C10H6O4N4 (#69) was studied in r2SCAN+rVV10, where its main component V_zz of the EFG tensor at O equals -11.6 ×10²¹ V/m², its electric field gradient asymmetry η at the oxygen nucleus equals 0.93, its size of the O NMR quadrupolar coupling C_Q equals 7.20 MHz, its highest NQR transition frequency for O equals 1.93 MHz, its main component V_zz of the EFG tensor at N equals 8.83 ×10²¹ V/m² and its electric field gradient asymmetry η at the nitrogen nucleus equals 0.86.

Within hybrid DFT (HSE06), Ra2NpS6 (P42/nmc) is found to have a computed electronic band gap of 2.06 eV.

Within DFT (r2SCAN), RuFeLa2Si2 (#115) is found to have a minimum Fe–Si interatomic distance of 2.39 Å, a minimum Ru–Si interatomic distance of 2.39 Å and a minimum La–Fe interatomic distance of 3.05 Å.

Within r2SCAN+rVV10, HgLaFrSe3 (#63) is found to have a mean Bader charge on francium atoms of 0.82 e, a mean Bader charge on lanthanum atoms of 1.85 e, a mean Bader charge on mercury atoms of 0.24 e and a mean Bader charge on selenium atoms of -0.97 e.